Computed values

crystal & space group & case & functional & remark & magnetic moment [μB/atom] \\
\hline
CoMoTa2 & Fm-3m & (110)-oriented surface, slab thickness = 8.9 Å & PBE & - & 0.12 \\
NaO4TiW & P3m1 & - & PBE+D3(BJ) & - & 0.10 \\
Co & - & (111) film, ~8 Å thick, outermost Co replaced by Rh & PBE+rVV10L & - & 1.20 \\
L10-ordered GaMn & - & - & LDA & - & 1.26 \\
MnNb & Cmmm & (010)-oriented surface, slab thickness = 11.1 Å & PBEsol & - & 0.36 \\
Fe2O3 & R-3c & (0001) surface, 4.4 Å film & r²SCAN & - & 1.20 \\
Ni5Pd2 & C2/m & (100)-oriented surface, slab thickness = 8.0 Å & PBEsol & - & 0.61 \\
Ni & Fm-3m & (001) surface, 15.6 Å film & PBEsol & - & 0.67 \\
CoCrFeSi & F-43m & (110)-oriented surface, slab thickness = 6.0 Å & PBE & doubtful & 1.15 \\
MnP & Pnma & (100)-oriented surface, slab thickness = 5.1 Å & PBEsol & - & 1.06 \\
MgO & - & (110) film, ~7 Å thick, outermost Mg replaced by Ni & LDA & - & 0.38 \\
B20 GeMn & - & (001)-oriented surface, slab thickness = 9.5 Å & r²SCAN & - & 1.42 \\
FeNi & - & (001) film, t_film ≈ 8 Å, surface ∥ parent {311}_cubic, outermost Fe → Ru & PBEsol & - & 1.10 \\
CoGeRuSi & P21 & - & PBE & - & 0.23 \\
Cu3Au-type Pt3V & - & (111)-oriented surface, slab thickness = 8.9 Å & BLYP & - & 0.24 \\
As2CaFeMn & I-4m2 & (100)-oriented surface, slab thickness = 3.8 Å & PBEsol & - & 0.98 \\